With r2SCAN+rVV10, we obtain for the band of the bend of SiH bonded to Ge and two Si (2 modes per cell) at the reacting site after the step H* + H* → H2(g) (at two bonded surface atoms (Ge-H and Ge-H)) on Si(110):H (slab model with a cell area of 1.3 nm²) (remark: not checked against measurements; this method's intensities are noisy on Si and Ge, and weak ones by twofold or more; the product may have lower forms) an infrared intensity (per cell, field normal to the surface) of 1.2 km/mol. With r2SCAN+rVV10, we obtain for the band of the scissor of NH2 bonded to Si (6 modes per cell) at the reacting site after the step N-H* + MoCl5 → N-MoCl4* + HCl on (0001) surface of β-Si3N4 bearing 6.0 NH2 and 6.0 NH per square nanometer (slab model with a cell area of 1.5 nm²) (remark: not checked against measurements; the product may have lower forms) an infrared intensity (per cell, field normal to the surface) of 130 km/mol. With r2SCAN+rVV10, we obtain for the band of the bend of OH bonded to two Hf (the highest in wavenumber of 5 such; one mode per cell) at the reacting site after the step O-H* + HfCl4 → O-HfCl3* + HCl on (-111) facet of monoclinic HfO2 hydroxylated to 2.3 terminal and 2.3 bridging OH sites per nm² (slab model with a cell area of 1.3 nm²) (remark: not checked against measurements; the product may have lower forms) an infrared intensity (per cell, field normal to the surface) of 0.9 km/mol. With rev-vdW-DF2, we obtain for the band of the O-H stretch of weakly hydrogen-bonded OH bonded to Si (one mode per cell) at the reacting site after the step O-H* + SiHCl3 → O-SiHCl2* + HCl on amorphous SiO2 slab bearing 4.1 OH per square nanometer of surface (slab model with a cell area of 1.5 nm²) (remark: not checked against measurements; one small patch, and a learned potential made the glass; the product may have lower forms) an infrared intensity (per cell, field normal to the surface) of 18 km/mol. With rev-vdW-DF2, we obtain for the band of the Al-O stretch of OH bonded to two Al (2 modes per cell) at the reacting site before the step O-H* + O-MoF5* → (O)2MoF4* + HF (earlier: MoF6 binds at O-H and loses F as HF) on hydroxylated α-Al2O3(0001) surface with 15.3 bridging OH groups per nm² (slab model with a cell area of 1.4 nm²) (remark: not checked against measurements; less sure, as it couples to atoms that were held) an infrared intensity (per cell, field normal to the surface) of 4.1 km/mol. With rev-vdW-DF2, we obtain for the band of the rock of CH3 bonded to N (the 2nd highest in wavenumber of 4 such; one mode per cell) at the reacting site after the step SiMe3(NMe2) → SiMe3* + NMe2* on bare AlN(10-10) (slab model with a cell area of 0.9 nm²) (remark: not checked against measurements; the product may have lower forms) an infrared intensity (per cell, field normal to the surface) of 0.9 km/mol.